## rearranged form of bare monoclinic HfO2(001), then modified (O replaced by 2 Cl: 5.7 per nm²), recoil ejection of HfCl4 from the surface, kick along the outward normal to the group HfCl4 as a whole with ligands that it shared with its neighbours, which has 2 Hf-O and 3 Cl-Hf bonds to the surface and whose Hf lies 2.26 Å below the highest atom, 1.06 nm² cell at 0 K
r²SCAN molecular dynamics results
remark: not checked against measurements
outward translational energy of desorbed HfCl₄ (estimated, 7.082 eV recoil): 0.19 eV
outward translational energy of desorbed HfCl₄ (estimated, 7.471 eV recoil): 0.64 eV
outward translational energy of desorbed HfCl₄ (estimated, 12.34 eV recoil): 5.12 eV